Simulation summary

Formula  Space group  Theory  Atomic volume [Å3/atom]
HfZr5P2As2  Cm  HISS  19.8
HfWO5  P1  DFT (r2SCAN)  13.7
Ca2Pt2SiGe  P21  r²SCAN+D3(BJ)+SOC  21.4
Ca4CdHg3Ge4  I-42m  SG4  23.3
Ni6AuAg3InSn  P3m1  DFT (r2SCAN)  15.9
La2Pd5Pt7Sb2  Fmm2  PET-MAD-S 1.6 (machine-learned potential)  17.6
IrNiAg5  Cm  DFT-PBEsol  15.3
Hg2Mg2SSe3  Cm  hybrid DFT (HSE06)  27.0